Within MACE-MPA-0 (machine-learned potential), the point defect S_Te in Cu2HgSiSe2Te2 (C2) (1-in-8 replacement) is found to have a ΔE_sub of -0.34 eV.

Within optB88-vdW, the point defect Au_Mo (site 2 of 2) in MoN (molybdenum mononitride) (P63/mmc) (1-in-16 replacement) (remark: doubtful: it includes the strain energy of another functional's geometry) is found to have a ΔE_sub of 5.25 eV.

The point defect As_N in NiCN2 (nickel carbodiimide) (Cmcm) (1-in-16 replacement) was studied in r²SCAN, where its ΔE_sub equals 3.31 eV.

The point defect Li_Zn in CaAu2AgZn2 (P-3m1) (1-in-12 replacement) was studied in SevenNet-0 (machine-learned potential), where its ΔE_sub equals -0.31 eV.

Within HSE06, the point defect P_S (site 5 of 7) in Cd2Zn5S7 (R3m) (1-in-21 replacement) (remark: doubtful: it includes the strain energy of another functional's geometry) is found to have a ΔE_sub of 3.02 eV.

Within PBEsol, the point defect Fe_Ti in ilmenite nickel(II) titanate (1-in-8 replacement) (remark: not the ground state) is found to have a ΔE_sub of 5.69 eV.

Within r²SCAN, the point defect Ti_Hf in Hf4Mn (I4/m) (1-in-20 replacement) is found to have a ΔE_sub of -0.01 eV.

The point defect Pb_Ti in NiAs-type titanium monoselenide (P63/mmc) (1-in-18 replacement) was studied in r²SCAN, where its ΔE_sub equals 3.72 eV.

Within SCAN, the point defect Hf_Ti in ThMn12-type Be12Ti (1-in-4 replacement) (remark: doubtful: it includes the strain energy of another functional's geometry) is found to have a ΔE_sub of -0.04 eV.

Within PET-OMat-S (machine-learned potential), aluminum incorporated on the bismuth sublattice in La$_2$BiO$_2$ (I4/mmm, No. 139) (1 of 5 replaced) is found to have a ΔE_sub of 1.66 eV.

The point defect F_O in ilmenite cadmium metastannate (1-in-24 replacement) was studied in HSE06 (remark: doubtful: it includes the strain energy of another functional's geometry), where its ΔE_sub equals -0.14 eV.

Within r²SCAN, the point defect Mg_Ti in Ti2InN MAX phase (1-in-16 replacement) is found to have a ΔE_sub of 1.41 eV.